Simulation summary

[rVV10] NbWSSe3 (Pmm2): DOS within ~0.4 eV of EF = 0.442 states/eV per atom